Simulation summary

Formula & Symmetry & System & Functional & Remark & Formation energy from the elements [eV per atom] \\
\hline
C$_{14}$H$_{10}$B$_2$Cl$_4$O$_4$ & P-1 & - & HSE06+D3(BJ) & - & -0.48 \\
RhTa & P4/nmm & - & RPA@PBEsol & doubtful: it includes the strain energy of another functional's geometry & -0.41 \\
Hf$_5$P$_4$ & I4/m & - & DFT-HSE06 & doubtful: it includes the strain energy of another functional's geometry & -1.07 \\
SrCu$_2$GeS$_4$ & I-42m & - & optB86b-vdW & doubtful: it includes the strain energy of another functional's geometry & -0.88 \\
lanthanum monogermanide & P6$_3$/mmc & NiAs-type starting geometry & DFT-r2SCAN & - & -0.59 \\
ZnSnO3 & R32 & - & DFT (LDA) & - & -1.94 \\
NiCoFe$_2$Ge$_8$ & Immm & - & SevenNet-l3i5 (machine-learned potential) & - & -0.06 \\
Zn$_4$PbS$_3$Se$_2$ & Imm2 & - & DFT-HSE06 & - & -0.77 \\
InCo$_3$Fe$_2$ & C2/m & - & DFT (LDA) & doubtful: it includes the strain energy of another functional's geometry & 0.17 \\
V$_2$CrCN$_2$ & Fmmm & - & DFT-HSE06 & doubtful & -0.71 \\
Ga2AlPTe3 & Cm & - & MACE-MPA-0 (machine-learned potential) & - & -0.39 \\
Hg$_2$PbSe$_2$Te & Immm & - & TM & doubtful: it includes the strain energy of another functional's geometry & -0.18 \\